DFT results

With rSCAN, we obtain for ZrNb2Mo3C6 in P2/m a theoretical bandgap of 0.00 eV.

With GGA-PBE, we obtain for hexagonal Mo$_3$TlTe$_3$ in P6$_3$/m a unit-cell parameter a of 9.718 Å, a unit-cell edge length c of 4.606 Å, a mass density of 7.714 g cm⁻³, a mean nearest-neighbor separation of 2.872 Å and a minimum nearest-neighbour distance of 2.656 Å. Experiment gives Mo3TlTe3 (P63/m) a = 9.434 Å.

With r2SCAN+D3(BJ), we obtain for a 2D sheet of monoclinic ordered GaTe$_{0.5}$Se$_{0.5}$ in Cm (2 layers) (remark: doubtful) an ionization potential of 4.90 eV.

With PBE+D3(BJ), we obtain for the (11$\bar{2}$0) surface of rhombohedral Al$_2$AsBi in R3m (8.5 Å film) a theoretical smallest valence-to-conduction band gap at the same k-point of 1.078 eV.

With r²SCAN, we obtain for the (100) surface of orthorhombic ordered Ge$_{0.25}$Si$_{0.75}$ in Pmn2$_1$ (7.8 Å film, hydrogen-capped) a film thickness t between the outermost non-hydrogen atom centers of 5.798 Å and a shortest distance between non-H atoms of 2.339 Å.

With GGA-PBEsol, we obtain for rhombohedral YSc$_3$O$_6$ in R3 an ε$_s$ of 19.0.

Calculations on monoclinic Al$_6$P$_2$As$_3$Sb in Cm with r²SCAN (remark: doubtful) yield a directional harmonic mean hole mass ⟨1/m$_h$*⟩⁻¹ of 0.307 m_0.

With r²SCAN, we obtain for the (001) surface of orthorhombic MgAg$_2$ in Immm (13.3 Å film) (remark: doubtful: it includes the strain energy of another functional's geometry) a surface energy per unit area of 1.14 J/m².